DFT results

Q: What does MS2 give for SnGe3Te4 [Cm]?
A: The calculated band gap is 0.42 eV.